DFT results

Q: What does rVV10 give for PbHgSe2 [P-6m2, no. 187]?
A: The ΔH_f is -0.10 eV atom⁻¹.

Q: What does RPBE give for Ba3ZrTi2O9 [P4mm, no. 99] (remark: doubtful: it includes the strain energy of another functional's geometry)?
A: The ΔH_f is -2.92 eV atom⁻¹.